Computed values

## FeNi (001) [P4/mmm]/AlInP2 (001) [P-4m2] [zincblende (100)] interface
r2SCAN+rVV10 results
minimum interfacial distance: 2.17 Å
interface dipole: 0.423 eV

## HfN (100) [Fm-3m]/WSe2 (0001) [P6_3/mmc] interface
r2SCAN+rVV10 results
remark: this method failed a lab check: work of separation
interface separation energy: 0.873 J/m^2